Calculations on Sc2ZrTiCu8 (space group No. 139) (in the unit cell of Sc2ZrTiAg8) with GGA-PBEsol yield a density of states within about 0.4 eV of the Fermi level of 0.534 states/eV per atom, a spin polarisation near the Fermi level of 9.68 % and a largest spin moment on one atom of 0.541 μB.